{"formula": "hexagonal ZrAgAl", "sg": "P-6m2", "case": "uniaxial strain ∥ [0001]: +1.5%, transverse dimensions constant", "xc": "SOGGA", "remark": "without LO-TO splitting", "highest zone-center phonon [cm⁻¹]": 316}